1. Cd₄Hg₇PdS₄Te₈ (space group P1, #1): r2SCAN+rVV10 total magnetic moment per atom 0.00 μ_B/atom
2. ScHfNb2C4 (space group R3m): DFT-r2SCAN total magnetic moment per atom 0.00 μ_B/atom